According to AM05, Ba2SrBr6 in P-62m (remark: doubtful: it includes the strain energy of another functional's geometry) has a formation energy from the elements of -2.23 eV atom⁻¹.
At the PET-MAD-S 1.6 (machine-learned potential) level, BeCd6Se5Te2 in R3m shows a formation energy from the elements of -0.69 eV atom⁻¹.
According to DFT (LDA), InSbTe2 in C2/m (remark: doubtful: it includes the strain energy of another functional's geometry) has a formation energy from the elements of -0.05 eV atom⁻¹.
At the MS-B86bl level, TlAg2AuS2 in C2/c (remark: doubtful: it includes the strain energy of another functional's geometry) shows a formation energy from the elements of -0.10 eV atom⁻¹.
According to DFT-PBEsol, Al3B5P5As3 in P3m1 has a formation energy from the elements of -0.11 eV atom⁻¹.
According to DFT-PBEsol, SrMg2AlGe in I4mm has a formation energy from the elements of -0.32 eV atom⁻¹.
At the DFT-HSE06 level, LiHfRhSn in F-43m shows a formation energy from the elements of -0.90 eV atom⁻¹.
At the DFT-HSE06 level, La2Pt3Pd4 in Fmmm (remark: doubtful: it includes the strain energy of another functional's geometry) shows a formation energy from the elements of -0.95 eV atom⁻¹.
At the DFT (LDA) level, Ca4AuO5 in I4/m (remark: doubtful: it includes the strain energy of another functional's geometry) shows a formation energy from the elements of -2.78 eV atom⁻¹.
According to OFR2, AgSnAs in C2 has a formation energy from the elements of 0.09 eV atom⁻¹.
According to r2SCAN+D3(BJ), Pd2GeSe6 in C2/m has a formation energy from the elements of -0.30 eV atom⁻¹.
According to vdW-DF2, Mg2SiS4 in P-3m1 (remark: doubtful: it includes the strain energy of another functional's geometry) has a formation energy from the elements of -1.31 eV atom⁻¹.
At the rSCAN level, Ga5Al3N4As4 in R3m (remark: doubtful: it includes the strain energy of another functional's geometry) shows a formation energy from the elements of -0.35 eV atom⁻¹.
According to SevenNet-l3i5 (machine-learned potential), PbSnSTe in R3m has a formation energy from the elements of -0.39 eV atom⁻¹.
According to DFT-r2SCAN, Ba3YZn4 in P4/mmm has a formation energy from the elements of -0.19 eV atom⁻¹.
According to MACE-MPA-0 (machine-learned potential), carbon diselenide (CSe2) in P-3m1 (remark: doubtful: it includes the strain energy of another functional's geometry) has a formation energy from the elements of 1.36 eV atom⁻¹.